DFT results

YCuSi (P63/mmc) | r²SCAN | rms displacement at 298 K (Y, c) 0.077 Å | rms displacement at 298 K (Y, perpendicular to c) 0.079 Å | rms displacement at 298 K (Cu, c) 0.111 Å | rms displacement at 298 K (Cu, perpendicular to c) 0.073 Å | rms displacement at 298 K (Si, c) 0.096 Å | rms displacement at 298 K (Si, perpendicular to c) 0.070 Å
orthorhombic LuCuS2 (Pnma) | r²SCAN | rms displacement at 298 K (Lu, a) 0.087 Å | rms displacement at 298 K (Lu, b) 0.082 Å | rms displacement at 298 K (Lu, c) 0.091 Å | rms displacement at 298 K (Cu, a) 0.133 Å | rms displacement at 298 K (Cu, b) 0.139 Å | rms displacement at 298 K (Cu, c) 0.115 Å
SrAu2Si2 (I4/mmm) | r²SCAN | rms displacement at 298 K (Sr, c) 0.086 Å | rms displacement at 298 K (Sr, perpendicular to c) 0.086 Å | rms displacement at 298 K (Au, c) 0.103 Å | rms displacement at 298 K (Au, perpendicular to c) 0.109 Å | rms displacement at 298 K (Si, c) 0.085 Å | rms displacement at 298 K (Si, perpendicular to c) 0.091 Å
monoclinic Ca2TeO5 (C2/c) | r²SCAN | rms displacement at 298 K (Ca, a) 0.079 Å | rms displacement at 298 K (Ca, b) 0.081 Å | rms displacement at 298 K (Ca, c) 0.079 Å | rms displacement at 298 K (Te, a) 0.059 Å | rms displacement at 298 K (Te, b) 0.058 Å | rms displacement at 298 K (Te, c) 0.058 Å
orthorhombic Ru3Al2B2 (Cmmm) | r²SCAN | rms displacement at 298 K (Ru, a) 0.072 Å | rms displacement at 298 K (Ru, b) 0.059 Å | rms displacement at 298 K (Ru, c) 0.054 Å | rms displacement at 298 K (Al, a) 0.066 Å | rms displacement at 298 K (Al, b) 0.064 Å | rms displacement at 298 K (Al, c) 0.065 Å
trigonal MnRhTeO6 (P-31c) | r2SCAN+U | rms displacement at 298 K (O, c) 0.083 Å | rms displacement at 298 K (O, perpendicular to c) 0.077 Å
trigonal BiAlIrO6 (P-31c) | r²SCAN | rms displacement at 298 K (O, c) 0.090 Å | rms displacement at 298 K (O, perpendicular to c) 0.078 Å
Ni4GeSi3 (P21/m) | r²SCAN | rms displacement at 298 K (Ni, a) 0.065 Å | rms displacement at 298 K (Ni, b) 0.076 Å | rms displacement at 298 K (Ni, c) 0.066 Å | rms displacement at 298 K (Ge, a) 0.068 Å | rms displacement at 298 K (Ge, b) 0.069 Å | rms displacement at 298 K (Ge, c) 0.070 Å
hexagonal La3AuGeSe7 (P6_3) | r2SCAN+rVV10 | rms displacement at 298 K (Se, c) 0.096 Å | rms displacement at 298 K (Se, perpendicular to c) 0.095 Å
tetragonal SrVHO2 (P4/mmm) | r²SCAN | rms displacement at 298 K (H, c) 0.108 Å | rms displacement at 298 K (H, perpendicular to c) 0.164 Å
triclinic Ca2ZrTiGe2O10 (P-1) | r²SCAN | rms displacement at 298 K (O, a) 0.084 Å | rms displacement at 298 K (O, b) 0.084 Å | rms displacement at 298 K (O, c) 0.091 Å
orthorhombic chromium(II) orthosilicate (Cr2SiO4) (Fddd) | r2SCAN+U | rms displacement at 298 K (O, a) 0.075 Å | rms displacement at 298 K (O, b) 0.097 Å | rms displacement at 298 K (O, c) 0.075 Å
tetragonal Zn2SnSiP4 (I-4) | r²SCAN | rms displacement at 298 K (P, c) 0.082 Å | rms displacement at 298 K (P, perpendicular to c) 0.082 Å
tetragonal BiCrSnO6 (P4_2nm) | r2SCAN+U | rms displacement at 298 K (Bi, c) 0.048 Å | rms displacement at 298 K (Bi, perpendicular to c) 0.057 Å | rms displacement at 298 K (Cr, c) 0.051 Å | rms displacement at 298 K (Cr, perpendicular to c) 0.058 Å | rms displacement at 298 K (Sn, c) 0.049 Å | rms displacement at 298 K (Sn, perpendicular to c) 0.058 Å
orthorhombic AgBiZrS4 (Imma) | r²SCAN | rms displacement at 298 K (Ag, a) 0.145 Å | rms displacement at 298 K (Ag, b) 0.146 Å | rms displacement at 298 K (Ag, c) 0.131 Å | rms displacement at 298 K (Bi, a) 0.119 Å | rms displacement at 298 K (Bi, b) 0.106 Å | rms displacement at 298 K (Bi, c) 0.110 Å
BaAsF5 (Pbcm) | r²SCAN | rms displacement at 298 K (Ba, a) 0.110 Å | rms displacement at 298 K (Ba, b) 0.108 Å | rms displacement at 298 K (Ba, c) 0.098 Å | rms displacement at 298 K (As, a) 0.127 Å | rms displacement at 298 K (As, b) 0.130 Å | rms displacement at 298 K (As, c) 0.095 Å